First-principles data

r2SCAN+rVV10 predicts that the reaction Si-N + H2O → Si-OH + H-N of one molecule with one Si-N bond in Si4O5N2 in non-crystalline form (at one 1.73 Å bond picked as typical, with the attacked Si bonded to 2 O and 2 N, and the leaving N to 3 Si at angles of 107° and 129° to the bond, with the molecule beside it, before it reacts) (remark: a learned potential made the glass; other bonds change too) has a Bader charge of the attacked Si of 3.18 e, a Bader charge of the leaving N of -2.32 e, a Bader charge of the molecule's O of -1.31 e and a Bader charge of the transferred H of 0.68 e.
rev-vdW-DF2 predicts that the reaction TiCpCl3* → TiCl3* + (Cp)* on Si-terminated C54-TiSi2(111) (remark: DFT didn't follow the whole path) has a Ti-C distance in the transition state (breaking bond) of 2.90 Å, a magnitude of the transition state's imaginary frequency (rigid slab) of 75 cm-1, a net Bader charge on the adsorbate in the transition state of -0.82 e and a zero-point correction to the forward barrier of -0.07 eV.
r2SCAN meta-GGA gives a •Si≡C3 center with O added close to the SiO2/4H-SiC{0001} interface (interface 1 (SiO2 on the silicon face, (0001), of 4H-SiC), 0.8 Å into the 4H-SiC) (remark: one site in one model; a metastable level in HSE06; a lower structure may be missing; the passivant also bonds to other atoms; the defect moves or rebonds away from this site; the same calculation in HSE06 missed its lab check) a transition level above valence band of 4H-SiC (+1/0) of 0.18 eV.
HSE06 (partly with r2SCAN force constants) + T-matrix and Boltzmann transport gives substitutional P on the Ga site in ZnInGaO4 [R3m, No. 160] (ordered cell, q = +2, no phonon-electron scattering, n_def = 1e20 cm⁻³, isotropic average) (remark: the same calculation in r2SCAN missed its lab check on dopants that give free carriers; the real, disordered material conducts heat much less well) a lattice thermal conductivity at 300 K (with only the defect's mass change) of 24.9 W/(m K).